{"formula": "Cl3Ga4N3", "sg": "#8", "xc": "PBE+D3(BJ)", "formation enthalpy [eV per atom]": -0.60}
{"formula": "GaIn3N7Sc3", "sg": "#8", "case": "V_In^{0} defect (site 1 of 3), supercell size: 42 atoms", "xc": "DFT (PBE)", "remark": "doubtful: the moment doesn't fit the electron count, so bands are partly filled on this k-mesh", "total spin moment ms of the cell [μB]": 2, "maximum atom-resolved spin moment [μB]": 0.125}
{"formula": "Ge5Si(100) slab", "sg": "#119", "case": "8.0 Å thick hydrogen-passivated film", "xc": "DFT (r2SCAN)", "ionization energy [eV]": 4.59}
{"formula": "YInAl2N4", "sg": "R3m", "case": "(11-20) surface, 6.3 Å film", "xc": "DFT (PBE)", "remark": "doubtful: it includes the strain energy of another functional's geometry", "γ_surf [J/m^2]": 1.59}
{"formula": "AgSe(010) slab", "sg": "#15", "case": "8.2 Å slab", "xc": "DFT-LDA", "γ_surf [J/m^2]": 0.78}
{"formula": "MgZn2O3", "sg": "Imm2", "case": "(010) surface, 19.6 Å film", "xc": "DFT (PBE)", "γ_surf [J/m^2]": 0.90}
{"formula": "MgO5Zr2(001) slab", "sg": "#63", "case": "5.2 Å slab", "xc": "DFT (PBE)", "remark": "doubtful: it includes the strain energy of another functional's geometry", "γ_surf [J/m^2]": 1.47}
{"formula": "HgLa", "sg": "#123", "case": "Al_Hg defect, (001)-oriented, in-plane biaxial strain of +3%, 1 of 16 sites doped", "xc": "DFT (r2SCAN)", "energy of substitution [eV]": 0.40}